Simulation summary

compound & symmetry & case & theory & remark & result \\
\hline
francium rubidium bromide (Fr4RbBr5) & Immm, orthorhombic & (001) surface plane, 12.8 Å thick film & HSE06 & - & mean distance to the nearest neighbour 3.635 Å; distance between the film's outermost nuclei 10.34 Å; shortest distance between two atoms 3.591 Å \\
Mo-Cr compound Mo8Cr & I4/mmm, tetragonal & (100) surface plane, 9.3 Å thick film & r2SCAN & - & mean distance to the nearest neighbour 2.571 Å; distance between the film's outermost nuclei 7.496 Å; shortest distance between two atoms 2.462 Å \\
Mo-Co-Al compound MoCo2Al & Fm-3m, cubic & (110) surface plane, 10.3 Å thick film & r2SCAN & - & mean distance to the nearest neighbour 2.469 Å; distance between the film's outermost nuclei 8.462 Å; shortest distance between two atoms 2.403 Å \\
Y-Ir-Pd-Al compound Y3IrPd2Al3 & P-62m, hexagonal & (10-10) surface plane, 12.1 Å thick film & r2SCAN & - & mean distance to the nearest neighbour 2.700 Å; distance between the film's outermost nuclei 10.83 Å; shortest distance between two atoms 2.592 Å \\
GeLaPd2Sb(110) surface & P4/nmm, tetragonal & 6.7 Å thick film & r2SCAN & - & mean distance to the nearest neighbour 2.665 Å; distance between the film's outermost nuclei 4.813 Å; shortest distance between two atoms 2.418 Å \\
Ru-Ga compound RuGa2 & Fddd, orthorhombic & (001) surface plane, 6.5 Å thick film & r2SCAN & - & mean distance to the nearest neighbour 2.568 Å; distance between the film's outermost nuclei 4.499 Å; shortest distance between two atoms 2.501 Å \\
indium gallium phosphide (In3Ga2P5) & Imm2, orthorhombic & (100) surface plane, 8.0 Å thick film & HSE06 & - & mean distance to the nearest neighbour 2.407 Å; distance between the film's outermost nuclei 6.546 Å; shortest distance between two atoms 2.327 Å \\
Ir-Pt compound IrPt8 & I4/mmm, tetragonal & (001) surface plane, 7.8 Å thick film & r2SCAN & - & mean distance to the nearest neighbour 2.708 Å; distance between the film's outermost nuclei 5.781 Å; shortest distance between two atoms 2.686 Å \\
W2Al & - & (11-20) film, about 13 Å thick ({110} on the underlying cubic axes), with Ge for the outermost Al & PBEsol & - & mean distance to the nearest neighbour 2.621 Å; height between the outermost atoms 11.41 Å; distance from a replaced site to the nearest atom of the rest of the film 2.803 Å \\
IrPdCuGa & F-43m & (110) surface, 6.3 Å film & r2SCAN & - & mean distance to the nearest neighbour 2.550 Å; distance between the film's outermost nuclei 4.411 Å; shortest distance between two atoms 2.507 Å \\
V3S4 & C2/m & (110) surface, 15.3 Å film & PBEsol & not the ground state & mean distance to the nearest neighbour 2.283 Å; distance between the film's outermost nuclei 14.67 Å; shortest distance between two atoms 2.201 Å \\
Ti-Au compound TiAu4 & I4/m, tetragonal & (100) surface plane, 9.7 Å thick film & r2SCAN & - & mean distance to the nearest neighbour 2.753 Å; distance between the film's outermost nuclei 8.897 Å; shortest distance between two atoms 2.704 Å \\
europium indium iridium germanide (EuIn2Ir4Ge4) & I-42m, tetragonal & (100) surface plane, 10.4 Å thick film & PBEsol & - & mean distance to the nearest neighbour 2.521 Å; distance between the film's outermost nuclei 9.520 Å; shortest distance between two atoms 2.356 Å \\
ThPd2Ge2 & - & (100) film, about 8 Å thick, with Ga for the outermost Ge & PBEsol & - & mean distance to the nearest neighbour 2.586 Å; height between the outermost atoms 6.906 Å; distance from a replaced site to the nearest atom of the rest of the film 2.487 Å \\
IrAl2 & P-62m & (10-10) surface, 18.4 Å film & r2SCAN & - & mean distance to the nearest neighbour 2.539 Å; distance between the film's outermost nuclei 16.87 Å; shortest distance between two atoms 2.448 Å \\
scandium vanadium boride (ScV2B6) & P6/mmm, hexagonal & (10-10) surface plane, 9.1 Å thick film & r2SCAN & - & mean distance to the nearest neighbour 1.923 Å; distance between the film's outermost nuclei 7.627 Å; shortest distance between two atoms 1.696 Å \\
yttrium antimonide (Y2Sb) & - & (001)-oriented film, thickness ≈ 8 Å, Sc substituted for the outermost Y & PBEsol & - & mean distance to the nearest neighbour 3.124 Å; height between the outermost atoms 5.104 Å; distance from a replaced site to the nearest atom of the rest of the film 3.125 Å \\
Cd3Mg2STe4(010) surface & Cm, monoclinic & 4.5 Å thick film & HSE06 & - & mean distance to the nearest neighbour 2.612 Å; distance between the film's outermost nuclei 3.175 Å; shortest distance between two atoms 2.360 Å \\
Hf5TiN5 & C2/m & (100) surface, 9.4 Å film & r2SCAN & - & mean distance to the nearest neighbour 2.124 Å; distance between the film's outermost nuclei 7.956 Å; shortest distance between two atoms 1.990 Å \\
monoclinic NaSbS2 & C2/c & (001) surface, 5.7 Å film & HSE06 & - & mean distance to the nearest neighbour 2.511 Å; distance between the film's outermost nuclei 3.119 Å; shortest distance between two atoms 2.350 Å \\
PtCu3 & I4/mmm & (100) surface, 7.4 Å film & r2SCAN & - & mean distance to the nearest neighbour 2.547 Å; distance between the film's outermost nuclei 5.585 Å; shortest distance between two atoms 2.542 Å \\
Pt2Se4Te2Zr & Cm, monoclinic & free-standing 2D crystal, 2-layer & r2SCAN+D3(BJ) & - & mean distance to the nearest neighbour 2.584 Å; height between the outermost atoms 9.557 Å; mean spacing of the layers 6.062 Å \\
Ta-Ir-Cu compound TaIr2Cu & I4/mmm, tetragonal & (100) surface plane, 7.9 Å thick film & r2SCAN & - & mean distance to the nearest neighbour 2.625 Å; distance between the film's outermost nuclei 6.144 Å; shortest distance between two atoms 2.597 Å \\
Rh-Pt-Ni compound RhPtNi2 & I-4m2, tetragonal & (100) surface plane, 5.5 Å thick film & r2SCAN & - & mean distance to the nearest neighbour 2.544 Å; distance between the film's outermost nuclei 3.624 Å; shortest distance between two atoms 2.524 Å \\
Y2Pt2In3 & C2/m & (001) surface, 13.6 Å film & r2SCAN & - & mean distance to the nearest neighbour 2.830 Å; distance between the film's outermost nuclei 12.83 Å; shortest distance between two atoms 2.743 Å \\
scandium carbide (Sc2C) & P-3m1, trigonal & (11-20) surface plane, 6.6 Å thick film & r2SCAN & - & mean distance to the nearest neighbour 2.131 Å; distance between the film's outermost nuclei 4.887 Å; shortest distance between two atoms 2.104 Å \\
TaIrCo & P63/mmc & (10-10) surface, 7.3 Å film & r2SCAN & - & mean distance to the nearest neighbour 2.384 Å; distance between the film's outermost nuclei 5.850 Å; shortest distance between two atoms 2.236 Å \\
C2Ge2Nb3Ti(11-20) surface & P3m1, trigonal & 4.7 Å thick film & r2SCAN & - & mean distance to the nearest neighbour 2.222 Å; distance between the film's outermost nuclei 3.604 Å; shortest distance between two atoms 2.035 Å \\
U2Pt2In & P42/mnm & (100) surface, 7.4 Å film & PBEsol & - & mean distance to the nearest neighbour 2.641 Å; distance between the film's outermost nuclei 6.166 Å; shortest distance between two atoms 2.471 Å \\
Sr-Ni-In compound SrNi2In2 & - & (001)-oriented film, thickness ≈ 10 Å, indices referred to the ordered cell, Sn substituted for the outermost In & PBEsol & - & mean distance to the nearest neighbour 2.575 Å; height between the outermost atoms 8.608 Å; distance from a replaced site to the nearest atom of the rest of the film 2.485 Å \\
barium cobalt nickel phosphide (BaCoNiP2) & - & (100)-oriented film, thickness ≈ 8 Å, Eu substituted for the outermost Ba & PBEsol & - & mean distance to the nearest neighbour 2.336 Å; height between the outermost atoms 5.978 Å; distance from a replaced site to the nearest atom of the rest of the film 2.999 Å \\
NiBiTe & Pmn21 & (110) surface, 12.7 Å film & r2SCAN & - & mean distance to the nearest neighbour 2.570 Å; distance between the film's outermost nuclei 11.00 Å; shortest distance between two atoms 2.494 Å \\